Task: estimate the r2SCAN result for Zr₆Mg₂N₇H (space group Fm-3m, cubic).
Answer: E_f -1.60 eV/atom

Q: What does r²SCAN+U give for MoTaO₄ (space group P2/c, monoclinic)?
A: The E_f is -2.73 eV/atom.